Computed values

r²SCAN with spin–orbit coupling run on RbCdP (P-6m2) finished: valence-band spin splitting = 0.00 meV, spin splitting Δ_CB = 0.00 meV
r²SCAN+rVV10 shifted to the HSE06 gap run on ZnV2O2F8 (P-1) finished: lowest photon energy with direct absorption coefficient α_dir ≥ 1 μm⁻¹ = 5.37 eV, calculated E_onset − E_g = 0.04 eV, lowest photon energy with direct absorption coefficient α_dir ≥ 10 μm⁻¹ = 5.52 eV, optical absorption coefficient for vertical transitions at a wavelength of 589 nm = 0.00 per μm, theoretical maximum power conversion efficiency of a 0.5 μm thick solar cell from direct absorption = 0.0 %